{"formula": "Nd4N2Se3", "sg": "C2/c", "case": "at 300 K", "xc": "r²SCAN", "lattice thermal conductivity [W/(m·K)]": 2.0, "lattice thermal conductivity without isotope scattering [W/(m·K)]": 2.0, "lattice thermal conductivity κL for 100 nm grains [W/(m·K)]": 1.5, "lattice thermal diffusivity (D_lat) [mm²/s]": 1.3, "CV/V [MJ/(m³ K)]": 1.55, "specific-heat-weighted anharmonic phonon linewidth in percent of frequency": 1.5}
{"formula": "BaPtF", "sg": "R-3m", "xc": "r²SCAN + SOC", "remark": "The undoped crystal's own electrons and holes change the coefficient by 10 μV/K or more up to 10¹⁹ per cm³ at 600 K and up to 10²⁰ at 900 K, and the second set's often at heavier doping and lower temperature too. Those values, of which some even have their sign reversed, hang on the gap, and on giving electrons and holes the same relaxation time. r2SCAN usually makes a gap too narrow. HSE06 gives these bands a gap of 0.75 eV", "undoped Seebeck coefficient α at 300 K (scattering rate ∝ DOS) [uV/K]": -767, "undoped Seebeck coefficient α at 600 K (scattering rate ∝ DOS) [uV/K]": -372, "undoped Seebeck coefficient α at 900 K (scattering rate ∝ DOS) [uV/K]": -246}
{"formula": "rock salt hafnium nitride", "expt.": "Debye temperature = 421 K (calorimetric)", "xc": "r²SCAN", "upper limit of the phonon spectrum [cm-1]": 535, "phonon band centre [cm-1]": 313, "Debye temp. (from avg. phonon frequency) [K]": 601, "largest frequency gap in the phonon band structure [cm-1]": 279, "ZPVE [meV atom⁻¹]": 58.2, "specific isochoric heat capacity cv at T = 298 K [kJ/(kg K)]": 0.207}
{"formula": "cubic SZO", "case": "free holes", "xc": "r²SCAN + SOC", "S at carrier concentration 1e+18 cm⁻³ and T = 300 K [uV/K]": 729, "S at carrier concentration 1e+19 cm⁻³ and T = 300 K [uV/K]": 531, "S at carrier concentration 1e+20 cm⁻³ and T = 300 K [uV/K]": 335, "S at carrier concentration 1e+21 cm⁻³ and T = 300 K [uV/K]": 153}
{"formula": "CsHS2O7", "sg": "P-1", "case": "holes", "xc": "r²SCAN + SOC", "remark": "The holes are so heavy that they may hop rather than move in bands, which the calculation assumes", "S at carrier concentration 1e+18 cm⁻³ and T = 600 K [uV/K]": 785, "S at carrier concentration 1e+19 cm⁻³ and T = 600 K [uV/K]": 586, "S at carrier concentration 1e+20 cm⁻³ and T = 600 K [uV/K]": 388, "S at carrier concentration 1e+21 cm⁻³ and T = 600 K [uV/K]": 185}
{"formula": "YHf3N4", "sg": "P63/mmc", "xc": "r²SCAN", "rms vibrational amplitude of yttrium along a single axis at T = 0 K [Å]": 0.032, "rms vibrational amplitude of hafnium along a single axis at T = 0 K [Å]": 0.027, "rms vibrational amplitude of nitrogen along a single axis at T = 0 K [Å]": 0.051}
{"formula": "K5Te3", "sg": "I4/m", "case": "CB electrons", "xc": "HSE06 + SOC", "S at carrier concentration 1e+18 cm⁻³ and T = 300 K [uV/K]": -551, "S at carrier concentration 1e+19 cm⁻³ and T = 300 K [uV/K]": -352, "S at carrier concentration 1e+20 cm⁻³ and T = 300 K [uV/K]": -143}
{"formula": "BaAg2SnTeS3", "sg": "P1", "xc": "r²SCAN + SOC", "remark": "The undoped crystal's own electrons and holes change the coefficient by 10 μV/K or more up to 10¹⁸ per cm³ at 900 K, and the second set's often at heavier doping and lower temperature too. Those values hang on the gap, and on giving electrons and holes the same relaxation time. r2SCAN usually makes a gap too narrow. HSE06 gives these bands a gap of 1.31 eV", "intrinsic Seebeck coefficient at 600 K [uV/K]": -36, "intrinsic Seebeck coefficient at 900 K [uV/K]": 100}